First-principles data

[r²SCAN] cubic Ta (Im3̄m, No. 229), Cr substitutional (remark: it's magnetic in only some functionals): ΔV_rel, 216-site supercell = -4.3 Å3, distance from the point-defect atom to the closest tantalum atom = 2.83 angstrom, Bader charge of the Cr defect atom = -0.07 e, Cr defect site moment along the supercell's total magnetic moment = 2.43 Bohr magnetons
[LAK ΔSCF on r2SCAN geometries] amorphous InGaZnO4 of low density (5.24 g/cm³), Ga atom (with a share of the trapped electrons; neighbours O at 1.84, 1.88 and 1.89 Å; nearest metal Zn at 2.56 Å; 1.67 Å from the defect) at an O vacancy holding one H (charge -1; as H on metal; the missing O was bonded to 1 Ga and 2 Zn; nearest metals Zn at 1.3 Å, Zn at 1.6 Å, Ga at 1.7 Å, In at 3.1 Å and Zn at 3.5 Å) (remark: not checked against measurements; a learned potential made the glass; metals trap two of the electrons, and in HSE06 such forms are almost never as stable as charge +1; without the cell's charged background, about 0.2 eV higher per unit of positive charge): gallium 2p core-level binding energy minus its mean value in the film without defects = -0.79 eV
[optB88-vdW//r2SCAN+rVV10] clean (001) surface of C54-type TiSi₂, reaction Hf(OtBu)4 → C16H35HfO4* + H* (by C-H scission; Hf(OtBu)4 = tetrakis(tert-butoxo)hafnium), 1.57 nm² cell (remark: r2SCAN+rVV10 missed its lab check on barriers; the slab has a lower form): activation energy Ea referenced to the adsorbed state = 0.91 eV, ETS relative to the separated reactants = -2.63 eV
[scalar-relativistic LDA] isolated Zn⁰–Sn⁰ atom pair, lowest electronic state found, relative to the separate atoms (remark: not checked against measurements): pair potential V(r) at r = 1.3 Å = 40.92 eV, pair potential V(r) at r = 1.4 Å = 26.01 eV, pair potential V(r) at r = 1.5 Å = 16.47 eV, pair potential V(r) at r = 1.6 Å = 10.26 eV, pair potential V(r) at r = 1.8 Å = 3.468 eV, pair potential V(r) at r = 2 Å = 0.514 eV
[transition-state theory on rev-vdW-DF2//r2SCAN+rVV10] bare W(110), reaction Si2Cl6 → Si(SiCl3)Cl2* + Cl* at a full inhibitor layer of (dimethylamino)trimethylsilane (bound by SiMe3(NMe2) → SiC5H14N* + ½ H2; 2.0 per nm²), 1.48 nm² cell, gas at 10 Pa (remark: not checked against measurements; from a constrained structure, not a true saddle; the inhibitors move aside, over an unknown barrier; the top may be a constrained point on the way into the layer; with estimated vibrations): Arrhenius activation energy referenced to the adsorbed state at 400 °C = 1.04 eV, base-10 logarithm of the unimolecular rate constant from the adsorbed state in s⁻¹ at 400 °C = 4.5, log10 of the reactive sticking coefficient at 400 °C = -10.3
[a mean-field microkinetic model on optB88-vdW//rev-vdW-DF2 (worse than guessing on published processes)] thermal ALD of Mo on Mo(110) from Mo(CH2CHCHCH2)3, then CH3CH2OH, doses: 10 Pa for 2 s then 100 Pa for 10 s, with 5 s purges (remark: this model missed its lab check; the precursor already loosens a ligand as it lands; the model has no sink for the precursor's carbon, so any that stays limits growth; no growth of Mo, with solid C favoured; that may be false, as this functional puts deposition too far uphill): net areal density of Mo atoms added per cycle at 100 °C = 0.00 atoms/nm², net areal density of Mo atoms added per cycle at 200 °C = 0.00 atoms/nm², net areal density of Mo atoms added per cycle at 300 °C = 0.00 atoms/nm², net areal density of Mo atoms added per cycle at 400 °C = 0.00 atoms/nm²
[r2SCAN+rVV10] Mg-doped m-Hf₀.₅Zr₀.₅O₂ (P21/c), 9.38 cat% Mg, with 4.69% compensating O vacancies, stress-free, one quasi-random Zr15Hf14Mg3O61 cell (remark: not checked against measurements): Hill-averaged bulk modulus = 191 GPa, G_VRH = 88 GPa
[ωB97M-V//ωB97X-D3(BJ)] the gas-phase dissociation HiPr-fmd⁺ → CH3CHNCHNHCH(CH3)2 + CH3⁺, parent molecule: N,N'-diisopropylformamidine (remark: not checked against measurements): ΔE_diss(0 K) = 5.13 eV
[HSE06-D3(BJ)//r2SCAN+rVV10] (110)-oriented ZnF₂ surface, reaction Zn* + 2 F* + 2 C2H6(g) → Zn vacancy + Zn(C2H5)2(g) + 2 HF(g) at a top Zn atom (originally bonded to 5 F), 1.65 nm² cell (remark: r2SCAN+rVV10 missed its lab check on which materials etch): overall reaction energy, normalized per atom removed = 5.46 eV
[LDA] wurtzite AlN with Be on 4.17% of the cation sites and O on 4.17% of the anion sites, stress-free, one quasi-random Al46Be2N46O2 cell (remark: the same calculation in HSE06 missed its lab check): calculated bandgap energy (counting any defect levels) = 4.34 eV
[ωB97M-V//ωB97X-D3(BJ)] gas-phase reaction Si(CH3)3(N(CH3)2) + Si(OOH)(OSiH3)3 → Si(CH3)3(OOSi(OSiH3)3) + HN(CH3)2, second reactant: a molecular model of a hydroperoxide; surface modeled: silica: κ_Eck at 100 °C for the highest-lying TS = 1, κ_Eck at 200 °C for the highest-lying TS = 1, κ_Eck at 300 °C for the highest-lying TS = 1, κ_Eck at 400 °C for the highest-lying TS = 1
[r²SCAN] interstitially incorporated Cu in amorphous AlN, charge +1, mean over cells (remark: a learned potential made the glass): Bader charge on the copper (Cu) atom before migration = 0.34 e, total magnetic moment in the initial state of migration = 0 Bohr magnetons, Cu nearest-neighbor distance before migration = 1.84 angstrom, deformation energy of the glass, initial site of the hop = 0.91 eV